First-principles data

We ran CCSD(T)//ωB97X-D3(BJ) on the vapor-phase ligand metathesis of Mo(C2H5)Cl3 with Zn(C2H5)2 giving Mo(C2H5)2Cl2 and Zn(C2H5)Cl (remark: not checked against measurements) and found that its ΔrH(298 K) is -47.7 kJ/mol.